First-principles data

formula; space group; system; method; remark; result; observed
Au15Cu30K14; P4/mmm, #123; wavelength: 633, thickness: 10; DFT (r2SCAN); -; "a* 1; b* component in CIE L*a*b* color space -6; chroma C* 6; flat-surface solar absorptance 50 %; visible light transmittance of a film 10 nm thick 50 %; bandwidth of hyperbolic dispersion 0.10 eV"; -
RuRhCuO4; Imma, #74; double counting: following, bands: r2scan, kelvin: 600; r2SCAN+DMFT at 600 K; with mostly assumed scattering; paramagnetic-state electron thermal conductivity at 600 K from dynamical mean-field theory 5.1 W/(m K); -
calcium metavanadate; Pmn21, #31; -; hybrid DFT (HSE06); -; formation energy -2.5 eV per atom; CaV2O6 (C2/m): formation enthalpy = -2329.3 kJ/mol, or -2.6824 eV/atom (single crystal, 298 K)
ordered K0.6Li0.4NbO3; P4bm, #100; -; hybrid DFT (HSE06); -; calculated E_g^dir 4.24 eV; band gap = 3.2 eV (298 K)
magnesium peroxide; P-6m2, #187; -; TASK; -; calculated min. direct gap minus E_g (TASK mGGA) 1.05 eV; -
FeGeSi30; P1; -; DFT (r2SCAN); -; formation energy 0.1 eV per atom; -
InAlO3; Pnma; compare: mixture; PBEsol against the same mixture relaxed again; -; ΔE vs. competing-phase mixture (PBEsol) 42 meV atom⁻¹; -
TiCaSiF2; P3m1, #156; -; DFT (r2SCAN); -; magnetic moment per atom 0.0 μ_B/atom; -
ZnGa4As4S; Cm; -; DFT (r2SCAN); -; formation energy -0.5 eV per atom; -
Bi2DyCsSe5; Pnma, #62; -; r2SCAN+rVV10; -; K_0 33 GPa; -
beta-lead dioxide; -; -; DFT (r2SCAN); -; "crystal density 9.39 g cm⁻³; energy relative to the most stable decomposition products -45 meV atom⁻¹; E_coh per atom 3.80 eV per atom; electronic DOS g(E_F) 0.04 per eV per atom"; density = 9.64 g/cm³ (plattnerite), cohesive energy = 970.7 kJ/mol (standard enthalpy of atomisation at 298 K)
ordered Rb0.5Na0.5AlTe2; P4/nbm, #125; -; r2SCAN+rVV10; -; magnetic moment per atom 0.0 μ_B/atom; -
GeIrS2; P21/c, #14; -; r2SCANh; -; formation energy -0.5 eV per atom; -
Al2Si13P2S2; P-4m2, #115; -; HSE06+D3; -; formation energy -0.2 eV per atom; -
MoSi2N4; P63/mmc; -; r2SCAN+rVV10; -; volume 10 A^3/atom; -
BiCdSrCs2As; Pbam, #55; -; hybrid DFT (HSE06); -; calculated E_g^dir 0.59 eV; -